| crystal | case | method | remark | binding energy of 2 F atoms relative to separate interstitials 4.7 Å into amorphous SiO2 (positive if bound), Fermi level at the amorphous Al2O3 valence-band edge [eV] | BE (positive if bound) vs. 2 separate interstitial F 4.7 Å into a-SiO2, EF at the a-Al2O3 gap centre [eV] | Eb (positive = bound) vs. 2 isolated interstitial F atoms 4.7 Å into a-SiO2, EF at the CBM of a-Al2O3 [eV] |
|---|---|---|---|---|---|---|
| V_O with 2 added F near the a-Al2O3/a-SiO2 interface | 1.7 Å into the a-SiO2 from interface 1 | r2SCAN | one site in one model; includes a wider rearrangement of the stack; not checked against measurements | 6.60 | 5.70 | 1.33 |